Simulation summary

Calculations on layered hexagonal (held flat) AlN with B on 4.17% of the cation sites (stress-free, one quasi-random Al46B2N48 cell) with HSE06 on r²SCAN+rVV10 geometries (remark: this method missed its lab check) yield a calculated bandgap (counting any defect levels) of 4.44 eV.
Calculations on gaseous Ru(CO)(NH3)⁺ (cation of: ammine(carbonyl)ruthenium) with ωB97M-V//ωB97X-D3(BJ) (remark: a ground state's spin is unsure) yield a spin multiplicity of the ground state of 4.
Calculations on the K interstitial defect in hydrogenated a-C with 36 at.% H (EF − E_VBM = Eg/2) with PBEsol on r²SCAN geometries (remark: not checked against measurements; the glass is a bond-switching model) yield an energetically favoured charge state of 1 e.
With r²SCAN+rVV10, we obtain for a surface O atom (bonded to H and Ga, and to In of the adsorbate; donating an H bond to O; 1.9 Å below the adsorbate-free surface's top heavy atom; one of 2 alike) beside intact adsorbed InCl3 on amorphous InGaZnO4 with 6.9 OH per nm² (coverage 0.86 per nm²) (remark: one small patch, and a learned potential made the glass; the surface is metastable, as it has a lower form; partly dissociated, with a bond stretched by over 18%; a bond of the surface opens) a d(O–H) of 0.99 Å, a d(O–Ga) of 2.27 Å, a r(O_surf–In_ads) of 2.07 Å and a H···O distance of the donated hydrogen bond of 1.76 Å.
Calculations on the band of the twist of NH2 bonded to Hf and Si (one mode per cell) at the reacting site after the step N-H* + HfCl4 → N-HfCl3* + HCl on silicon (100)-(2×1) surface with one NH2 group and one hydrogen atom per dimer and the groups lined up on one side of the row (cell covering 1.2 square nanometres) with rev-vdW-DF2 (remark: the product may have lower forms) yield a ν̃_harm of 960 cm^-1.
Calculations on the reaction Ir(MeCp)(chd)* + O* → Ir(cyclo[CH2CHCHCHCHCH])(MeCp)* + OH* on Ir(211) (chd: 1,3-cyclohexadiene) with rev-vdW-DF2 (remark: this method missed its lab check; a much lower path may exist) yield an activation barrier with respect to the separately adsorbed reactants of 1.80 eV.
Calculations on InAs (space group F-43m) doped with 2.8×10²⁰ cm⁻³ Be occupying 1.56% of the In sublattice (ordered doping with neutral centers, lattice parameters constrained to undoped r2SCAN+rVV10 values, excluding spin-orbit coupling) with TASK on r²SCAN geometries (remark: the same calculation in HSE06 missed its lab check) yield a ΔEBM (pristine host, rigid-band model, equal hole density) of 0.245 eV, a rigid-band m*_opt of the dopant-free host at matched hole concentration of 0.451 m_e and an unscreened ħω_p (undoped host, rigid bands, same hole concentration) of 0.922 eV.
With DD-PBE0, we obtain for N-doped amorphous In-Ga-O (one N_O, In:Ga = 1:2) (remark: a learned potential made the glass; not checked against measurements, and a related check on crystals missed; a single hole may be bound too weakly) a σ of ε(+1/0) over sites of 0.49 eV, a σ of ε(0/-1) over sites of 0.61 eV, a std. dev. among sites of the +1/0 transition energy level w.r.t. the VBM of 0.52 eV and a std. dev. among sites of the 0/-1 transition energy level w.r.t. the VBM of 0.59 eV.
With HSE06 (partly with r²SCAN force constants) + T-matrix and Boltzmann transport, we obtain for the H_i defect in InP (charge state -1, free-carrier scattering neglected) (remark: the same calculation in r2SCAN missed its lab check on dopants that give free carriers; the defect's scattering is probably a little low; rough, as an atom is too loosely held to be harmonic; rough, as it relaxed to another structure than r2SCAN's; that move may be an artifact of one k-point) a defect concentration for a 10% reduction in lattice thermal conductivity at 300 K of 1.6e+18 per cm³ and a defect concentration for a 50% reduction in lattice thermal conductivity at 300 K of 2.8e+19 per cm³.
With r²SCAN + T-matrix and Boltzmann transport, we obtain for the F_N defect in InN (defect charge +2, conc. 1E20 cm-3, w/o free-carrier scattering, directional avg.) (remark: this method missed its lab check on dopants that give free carriers; the defect's scattering is probably a little low) a κ_lat at 300 K with the defect modeled as a pure force-constant perturbation of 56.1 W/m·K.
With transition-state theory on ωB97M-V//PBE0-D3(BJ) with Lindemann falloff, we obtain for the gas-phase reaction SiH3I → SiH2 + HI (remark: this method missed its lab check on main-group rates; the saddle lies below the separated products) a log10(k/s⁻¹) at 300 °C and 100 Pa N2 of -13.4.
Calculations on the reaction Ru(C6H6)(chd) → Ru(C6H6)* + chd (Ru(C6H6)(chd) = (benzene)(1,3-cyclohexadiene)ruthenium) at a full inhibitor layer of acetic acid (bound by AcOH + OH* → C2H3O2* + H2O; 3.4 per nm²) on amorphous SiO2 with 4.1×10¹⁴ OH/cm² (1.45 nm² periodic slab, gas held at 10 Pa) with transition-state theory on rev-vdW-DF2//r²SCAN+rVV10 (remark: not checked against measurements; from a constrained structure, not a true saddle; one patch of a glass that a learned potential made; the constraint may raise the top; the products lie above the transition state; the separated products may be too high; the slab has a lower form; with estimated vibrations) yield a log10 of the net rate per site in s⁻¹ at 150 °C, for this reaction in the absence of competing ones of -29.9, a log10 of the net rate per site in s⁻¹ at 250 °C, for this reaction in the absence of competing ones of -24.5 and a log10 of the net rate per site in s⁻¹ at 350 °C, for this reaction in the absence of competing ones of -20.7.